An O atom (neighbours Ga at 1.81 Å (which has 4 O), Ga at 1.91 Å (5 O), Zn at 1.93 Å (4 O); 3.1 Å from the defect) at interstitial H (charge -1; as H on metal; nearest metals Ga at 1.6 Å, Zn at 1.8 Å, Zn at 3.0 Å, Ga at 3.4 Å and Ga at 3.4 Å) in a-GaZnO (Ga:Zn = 2:1) was studied in HSE06 ΔSCF on r2SCAN geometries (remark: not checked against measurements; a learned potential made the glass; usually not the lowest form at this charge; without the cell's charged background, about 0.2 eV higher per unit of positive charge), where its core-level O 1s binding-energy shift (relative to its element's mean in the defect-free film) equals -0.40 eV.

Within r2SCAN on HSE06 geometries, N(O)–Ti(Hf) in monoclinic HfO2 (charge 0, spin 1/2, on the O site with 3 Hf at a mean 2.08 Å, about C1 symmetry, nucleus: Ti with 6 O at 1.87 to 2.29 Å and 1 N at 1.95 Å, part of the defect, 1.95 Å from the atom with the most spin) (remark: not checked against measurements; this charge is never the stable one) is found to have a quadrupole coupling eQVzz/h of ⁴⁷Ti of -28.7 MHz.

an O vacancy with added H near the interface of amorphous La2O3 on amorphous SiO2 (6.0 Å into the amorphous SiO2 from interface 1) was studied in r²SCAN (remark: one site in one model; the passivant doesn't stay bonded at the defect; includes a wider rearrangement of the stack; its depth differs with its charge; not checked against measurements), where its binding energy (positive if bound) relative to a free H atom (Fermi level at the VBM of amorphous La2O3) equals 5.54 eV.

antipolar orthorhombic (Pbca) HfO2 doped with 6.25 cat.% Ba, charge-compensated by oxygen vacancies on 3.12% of the O sites (in-plane lattice fixed to the polar phase's (111) plane at 0% biaxial strain, most stable orientation of this phase, one Hf30Ba2O62 special quasirandom structure) was studied in r²SCAN (remark: not checked against measurements), where its shortest edge of the pseudocubic cell equals 5.010 Å, its middle edge of the pseudocubic cell equals 5.133 Å and its longest edge of the pseudocubic cell equals 5.290 Å.

Al(Si)–H(i) in 3C-SiC in F-43m (polytype 3C, total charge Q = 0, local symmetry Cs) was studied in r²SCAN, where its bond length H-C (at the defect) equals 1.105 Å, its bond length Al-H (at the defect) equals 1.685 Å and its net spin moment equals 0 μB.

Within detailed balance with unit sticking on rev-vdW-DF2, Mo(C6H6)2 adsorbed on the Mo/N-terminated (001) surface of β-Mo2N (remark: this method missed its lab check on binding energies; an adsorbed state has a lower form, perhaps behind a barrier) is found to have a log10 of the desorption rate constant in s⁻¹ (200 °C) of -1.0 and a log10 of the desorption rate constant in s⁻¹ (300 °C) of 2.2.

Within LC-ωPBE-D3(BJ)/SMD//B3LYP-D4 with no outer waters, ligand substitution in water (C5H7NO4²⁻ + [Ce(H2O)8]³⁺ ⇌ [Ce(C5H7NO4)(H2O)5]⁺ + 3 H2O) (ligand, in any protonation state: L-glutamate) (remark: the same calculation in ωB97M-V/SMD missed its lab check; the method's mean absolute error on like measurements is 10.4 log units) is found to have a log10 of the binding constant at 25 °C of 19.7.

Within harmonic transition-state theory on r2SCAN+rVV10//rev-vdW-DF2, the reaction Rh(EtCp)(cod)* → Rh(cyclo[CH2CH2CHCHCH2CHCHCH])(EtCp)* + H* on Rh(111) precovered with 10.2 H per nm² (1.57 nm² cell, cod: 1,5-cyclooctadiene) (remark: the same calculation in rev-vdW-DF2 missed its lab check on clean surfaces' barriers; any barrier to entering the layer is left out; the slab's lower magnetic state isn't used; may be too fast, as any rise to the separated fragments isn't counted) is found to have a log10 of the reaction probability per collision from the gas (300 °C, if the layer doesn't block it) of 0.0.